{"formula": "bare β-Ga2O3(010)", "case": "surface O atom (bonded to 2 Ga, and to Ge of the adsorbate; level with the adsorbate-free surface's top heavy atom) beside reacted GeH4 (split into GeH3 (on O) and H (on Ga)), coverage 0.73 per nm²", "xc": "r2SCAN+rVV10", "remark": "the surface is metastable, as it has a lower form; other products may be lower", "minimum O–Ga bond length [Å]": 1.93, "longest O–Ga bond [Å]": 1.96, "substrate–adsorbate bond distance d(O–Ge) [Å]": 1.82}